First-principles data

Sc2S3 (#70), (103) face, outermost layer Sc2S3, subsurface Sc2S3, from the bulk band edges
functional: DFT (r2SCAN)
CBM depth below vacuum: 4.4 eV